DFT results

According to r²SCAN, harmonic, Zr₆OsBi₂ [P6̄2m, No. 189] has a lowest optical phonon at Γ (negative if imaginary) by r2SCAN of 69 cm⁻¹, a highest phonon at Γ without the LO shift by r2SCAN of 221 cm⁻¹, a lowest phonon among the waves that double the cell (negative if imaginary) by r2SCAN of -30 cm⁻¹, a most imaginary phonon (negative, or 0 if there is none) by r2SCAN of -30 cm⁻¹ and a top of the phonon spectrum by r2SCAN of 221 cm⁻¹.